Simulation summary

substitutional Co on Ti sites at the (113) twin boundary in C54 TiSi<sub>2</sub>, 1.4 solute atoms per nm², with a the shortest axis and c the longest by DFT (PBEsol) (remark: not checked against measurements) → ΔE<sub>seg</sub>, most stable site, referenced to the like site in bulk TiSi<sub>2</sub> (negative for binding) -1.72 eV
B4 zinc monoxide, V<sub>O</sub>–Mg<sub>Zn</sub>, net spin 1 μB at charge +1 and 0 μB at charge 0 by hybrid DFT (HSE06) (remark: one charge is never the lowest (negative U); the pair isn't bound at some charges) → ε(+/0) − E<sub>v</sub> 1.49 eV, E<sub>c</sub> − ε(+/0) 1.05 eV
unpassivated (110) face of rutile-structured GeO<sub>2</sub>, ordered monolayer of the sulfonic acid C12H26O3S (R-SO3H → RSO3* + H*, R = dodecyl, H* on a surface anion), 2.8 molecules per nm², 1 per cell by rev-vdW-DF2 (remark: not checked against measurements; sensitive to the slab's thickness) → average reaction energy per adsorbate (uncoated surface and gas as reference, negative = favourable) -3.18 eV, SAM formation energy per area vs the unfunctionalized surface and gas-phase precursor (favorable when negative) -8.9 eV/nm²
ScAl<sub>2</sub> in Fd-3m, No. 227, freestanding 1.69-nm-thick (110)-oriented thin film, 13 atomic layers, both faces Al-terminated by PBEsol on rescaled r2SCAN geometries (remark: this method missed its lab check on elements' work functions) → work function 4.36 eV
aqueous-phase oxidation of the germanium–silicon bond in Ge(SiH<sub>3</sub>)(OH)<sub>2</sub>-SiH<sub>3</sub> (a model cluster for SiGe) using H<sub>2</sub>O<sub>2</sub> as the oxidant along with NH<sub>3</sub>, 3 further explicit waters, etchant at 1 mol/L, its parts already together, an alternative to the lowest path found, multistep oxidation by LC-ωPBE-D3(BJ)/SMD//B3LYP-D4 (remark: this method missed its lab check; ωB97M-V's barriers for Ge and SiGe are far above those from measured etch rates) → Gibbs free energy barrier at 25 °C (largest rise from the reactants or any preceding minimum) 80.5 kJ/mol
sixth transition state in the aqueous cleavage of the Si-N bond of Si(NH2)2(OH)-NHSiH3 (a cluster model of silicon nitride) by H3PO4, 4 further explicit waters, etchant at 1 mol/L, associative path; at this point: Si-N breaks by ωB97M-V/SMD//B3LYP-D4 → Wiberg bond index of the Si–N bond to the leaving group 0.10, IAO charge on the central Si atom 1.83 e, IAO partial charge of the leaving nitrogen atom -1.00 e
dinickel silicide in Pnma, No. 62, bound Br–vacancy pair, with the vacancy on the Ni site,, the lowest of the inequivalent Ni sites, Br next to 9 Ni and 1 Si, one Si atom moved from its own site to a site of Ni by DFT (r2SCAN) (remark: rough, from a coarse k-mesh) → trace of the relaxation volume tensor 12.4 Å3
clean (100) surface of copper, Si atom (in H8NSi3; bonded to 3 H and N) of reacted trisilylamine (split into H8NSi3 (on Cu) and H (on Cu)), coverage 0.99 per nm² by r2SCAN ΔSCF on r2SCAN+rVV10 geometries (remark: not checked against measurements; other products may be lower) → vacuum-referenced Si 2p3/2 BE shift (adsorbate-free substrate's work function added) from the gas-phase SiH<sub>3</sub>(NSi<sub>2</sub>H<sub>6</sub>) value for Si with bonds to 3 H and N -1.45 eV, initial-state part of the Si 2p3/2 shift (relative to Si bonded to 3 H and N in gaseous SiH3(NSi2H6), after adding the adsorbate-free surface's work function) 1.16 eV, final-state (screening) part of the Si 2p3/2 shift (relative to Si bonded to 3 H and N in gaseous SiH3(NSi2H6), after adding the adsorbate-free surface's work function) -2.61 eV
amorphous In-Ga-Zn-O (In:Ga:Zn = 2:1:3), Zn atom (neighbours O at 1.90, 1.92 and 1.97 Å; H at 1.76 Å; nearest metal Zn at 2.87 Å; 1.76 Å from the defect) at an O vacancy holding one H (charge +1; as H on metal; the missing O was bonded to 2 In and 2 Zn; nearest metals Zn at 1.8 Å, In at 2.0 Å, In at 2.5 Å, Zn at 2.7 Å and In at 3.5 Å) by DFT (r2SCAN) (remark: such values missed their lab check; a learned potential made the glass) → ⁶⁷Zn quadrupolar coupling constant C_Q -25.8 MHz, EFG tensor asymmetry 0.79
AlOs in Pm-3m, No. 221, freestanding 0.78-nm-thick (111)-oriented thin film, 9 atomic layers, both faces Al-terminated by PBEsol on rescaled r2SCAN geometries → density of states at the Fermi level 0.956 states/(eV atom)
clean (110) surface of tungsten, C atom (in C2H6In; bonded to 3 H and In; one of 2 alike) of the adsorbed product of the step InMe3 → InMe2* + Me*, coverage 0.88 per nm² by r2SCAN on r2SCAN+rVV10 geometries (remark: the product may have lower forms) → Bader charge on C in the ground state -0.38 e, QTAIM charge of C in the presence of the core hole, including the hole's charge -1.18 e, screening electrons gained by the adsorbate with the core hole (Bader count, which overstates charge transfer) 0.63
ZB gallium monoarsenide, Ag<sub>Ga</sub>, charge -1, spin 1/2, about C1 symmetry, nucleus: As with 3 Ga at 2.42 to 2.44 Å and 1 Ag at 2.55 Å, with the most spin by r2SCAN on HSE06 geometries (remark: sensitive to the k-mesh; rough, as it's sensitive to the k-mesh) → C<sub>Q</sub>(⁷⁵As) 27.1 MHz